According to r2SCAN+rVV10, a surface Ga atom (bonded to 3 N, and to P of the adsorbate; 0.1 Å below the adsorbate-free surface's top heavy atom) beside intact adsorbed PH3 on bare GaN(10-10) (coverage 1.01 per nm²) has a shortest bond length Ga-N of 1.84 Å, a longest bond length Ga-N of 1.94 Å and a bond length Ga-P (to the adsorbate) of 2.49 Å.